DFT results

methylated a-SiO2 (SiOCH model) with 2.8 Si-CH3 and 1.4 OH per nm², reaction O-H* + Ru(tmm)(CO)3 → O-Ru(CO)3(tmm·H)* (Ru(tmm)(CO)3 = tricarbonyl(trimethylenemethane)ruthenium) at a full inhibitor layer of acetic acid (bound by AcOH + OH* → C2H3O2* + H2O; 0.7 per nm²), 1.45 nm² supercell by rev-vdW-DF2//r²SCAN+rVV10 (remark: not checked against measurements; one patch of a glass that a learned potential made; the slab may have a lower form) => transition-state energy relative to the separated reactants 2.07 eV, ΔE‡ (from the adsorbed state) 2.53 eV, ETS(inhibited) − ETS(uninhibited), each at its best site 1.60 eV, energy of the adsorbed products relative to the separated reactants 1.17 eV